First-principles data

crystal & symmetry & method & remark & energy of mixing ΔE_mix (reference states: PbCdSn2Se4 and PbCdSn2Te4, both in space group Pmmm) [meV atom⁻¹] \\
\hline
orthorhombic PbCdSn2Te3Se & Pmmm & r2SCAN meta-GGA & doubtful: the cell and its end members may not have kept one structure & 14.16 \\
orthorhombic PbCdSn2Te2Se2 & Pmmm & optB88-vdW & doubtful: the cell and its end members may not have kept one structure & 40.17 \\